Calculated properties

monoclinic Ag₂CdSiSe₃Te (#8) was studied in MACE-MPA-0 (machine-learned potential) (remark: without LO-TO splitting), where its highest optical phonon frequency at Γ equals 350 1/cm.

Within SevenNet-l3i5 (machine-learned potential), Sr2RhFeSi2 (P-4m2) (remark: without LO-TO splitting) is found to have a highest optical phonon frequency at Γ of 343 1/cm.

Within MACE-MPA-0 (machine-learned potential), La2NiCuSi4 (Amm2) (remark: without LO-TO splitting) is found to have a highest optical phonon frequency at Γ of 338 1/cm.

Within HSE06, cubic NpSe (#221) (remark: doubtful; without LO-TO splitting) is found to have a highest optical phonon frequency at Γ of 132 1/cm.